## gaseous Zr(O)H⁻, singlet, anion of: hydridooxozirconium
B2GP-PLYP-D3(BJ)//ωB97X-D3(BJ) results
singlet–triplet electronic energy gap (E_T − E_S): 0.35 eV

## gaseous Zr(NH2)(NMe2), name: amido(dimethylamido)zirconium
B2GP-PLYP-D3(BJ)//ωB97X-D3(BJ) results
remark: a ground state's spin is unsure
singlet–triplet electronic energy gap (E_T − E_S): 0.03 eV